When tetragonal SrNbRuAs2 (I-4m2) is calculated with r2SCAN meta-GGA, the Nb 4d orbital occupancy per atom is 4.3, the band center ε_4d − E_F of occupied Nb states is -2.98 eV, the Ru 4d orbital occupancy per atom is 7.4, the band center ε_4d − E_F of occupied Ru states is -2.59 eV, the As 4s orbital occupancy per atom is 1.6 and the band center ε_4s − E_F of occupied As states is -11.78 eV.
We ran r2SCAN+rVV10 on monoclinic Rb2HgTeS (P21/m) and found that its Te 5p orbital occupancy per atom is 5.0, its occupied Te 5p band centre relative to the VBM is -1.56 eV, its S 3p orbital occupancy per atom is 5.2 and its occupied S 3p band centre relative to the VBM is -1.17 eV.
We ran r2SCAN meta-GGA on monoclinic V6Cr2Ga (C2/m) and found that its Ga 4p orbital occupancy per atom is 2.8 and its band center ε_4p − E_F of occupied Ga states is -3.03 eV.
We ran r2SCAN+U on trigonal PaHfMoO6 (P-31c) and found that its Pa 6d orbital occupancy per atom is 1.6, its occupied Pa 6d band centre relative to the VBM is -4.18 eV, its Pa 5f orbital occupancy per atom is 1.5, its occupied Pa 5f band centre relative to the VBM is -2.60 eV, its Hf 5d orbital occupancy per atom is 1.7 and its occupied Hf 5d band centre relative to the VBM is -3.90 eV.
When hexagonal Nd3CoAlS7 (P63) is calculated with r2SCAN meta-GGA, the Nd 5d orbital occupancy per atom is 1.8, the Co 3d orbital occupancy per atom is 7.4, the occupied Co 3d band centre relative to the VBM is -2.43 eV, the Al 3p orbital occupancy per atom is 1.6, the S 3p orbital occupancy per atom is 4.8 and the occupied S 3p band centre relative to the VBM is -2.45 eV.
We ran r2SCAN+rVV10 on triclinic C18H36F6N4NiO6S4 (P-1) and found that its N 2p orbital occupancy per atom is 3.4, its occupied N 2p band centre relative to the VBM is -5.96 eV, its H 1s orbital occupancy per atom is 0.6, its occupied H 1s band centre relative to the VBM is -5.77 eV, its Ni 3d orbital occupancy per atom is 8.6 and its occupied Ni 3d band centre relative to the VBM is -0.83 eV.
When K4GeO4 (P-1) is calculated with r2SCAN meta-GGA, the O 2p orbital occupancy per atom is 5.2 and the occupied O 2p band centre relative to the VBM is -1.08 eV.
When orthorhombic K3PdHS2O6Cl2 (Cmc21) is calculated with r2SCAN meta-GGA, the K 3p orbital occupancy per atom is 6.0, the occupied K 3p band centre relative to the VBM is -11.76 eV, the Pd 4d orbital occupancy per atom is 9.0, the occupied Pd 4d band centre relative to the VBM is -1.77 eV, the H 1s orbital occupancy per atom is 0.4 and the occupied H 1s band centre relative to the VBM is -9.00 eV.
We ran r2SCAN+rVV10 on monoclinic C10H4F2I2N2 (C2/c) and found that its C 2p orbital occupancy per atom is 2.6, its occupied C 2p band centre relative to the VBM is -5.04 eV, its H 1s orbital occupancy per atom is 0.7, its occupied H 1s band centre relative to the VBM is -5.86 eV, its N 2p orbital occupancy per atom is 3.6 and its occupied N 2p band centre relative to the VBM is -3.80 eV.
We ran r2SCAN meta-GGA on orthorhombic La3Pd2Ga9 (Immm) and found that its La 5d orbital occupancy per atom is 2.2, its band center ε_5d − E_F of occupied La states is -2.71 eV, its La 4f orbital occupancy per atom is 0.2, its band center ε_4f − E_F of occupied La states is -1.91 eV, its Pd 4d orbital occupancy per atom is 9.2 and its band center ε_4d − E_F of occupied Pd states is -3.40 eV.
When hexagonal Hf3Ru3Ge2Si (P-62m) is calculated with r2SCAN meta-GGA, the Ge 4p orbital occupancy per atom is 3.1, the band center ε_4p − E_F of occupied Ge states is -3.83 eV, the Si 3p orbital occupancy per atom is 2.7 and the band center ε_3p − E_F of occupied Si states is -4.50 eV.
When tetragonal Hf5MoIn2 (I4/mmm) is calculated with r2SCAN meta-GGA, the Hf 5d orbital occupancy per atom is 3.0, the band center ε_5d − E_F of occupied Hf states is -1.62 eV, the Mo 4d orbital occupancy per atom is 5.3, the band center ε_4d − E_F of occupied Mo states is -1.50 eV, the In 5s orbital occupancy per atom is 1.1 and the band center ε_5s − E_F of occupied In states is -6.16 eV.
When Sr2RhPdGa4 (Amm2) is calculated with r2SCAN meta-GGA, the Rh 4d orbital occupancy per atom is 8.5, the band center ε_4d − E_F of occupied Rh states is -2.44 eV, the Pd 4d orbital occupancy per atom is 9.3, the band center ε_4d − E_F of occupied Pd states is -3.55 eV, the Ga 4s orbital occupancy per atom is 1.2 and the band center ε_4s − E_F of occupied Ga states is -6.33 eV.
We ran r2SCAN meta-GGA on monoclinic Nb2NiP (P21/m) and found that its Nb 4d orbital occupancy per atom is 4.3, its band center ε_4d − E_F of occupied Nb states is -2.63 eV, its Ni 3d orbital occupancy per atom is 8.7, its band center ε_3d − E_F of occupied Ni states is -2.60 eV, its P 3p orbital occupancy per atom is 3.6 and its band center ε_3p − E_F of occupied P states is -5.14 eV.
We ran r2SCAN meta-GGA on Pd2Au3In2 (C2/m) and found that its In 5p orbital occupancy per atom is 2.2 and its band center ε_5p − E_F of occupied In states is -3.99 eV.
We ran r2SCAN meta-GGA on monoclinic AgZn2In2 (C2/c) and found that its Ag 4d orbital occupancy per atom is 9.8, its band center ε_4d − E_F of occupied Ag states is -5.31 eV, its Zn 3d orbital occupancy per atom is 10, its band center ε_3d − E_F of occupied Zn states is -7.67 eV, its In 5s orbital occupancy per atom is 1.5 and its band center ε_5s − E_F of occupied In states is -5.19 eV.